Computed values

* NbVMnNi9 (R3m): DFT (r2SCAN) single-crystal elastic constant C11 363 GPa, single-crystal elastic constant C12 155 GPa, single-crystal elastic constant C13 134 GPa, single-crystal elastic constant C33 386 GPa, single-crystal elastic constant C44 74.3 GPa, single-crystal elastic constant C14 -10.2 GPa
* CaNi3(P2O7)2 (P21/c): r2SCAN+U single-crystal elastic constant C11 169 GPa, single-crystal elastic constant C12 64.8 GPa, single-crystal elastic constant C13 79.5 GPa, single-crystal elastic constant C22 165 GPa, single-crystal elastic constant C23 80.4 GPa, single-crystal elastic constant C33 223 GPa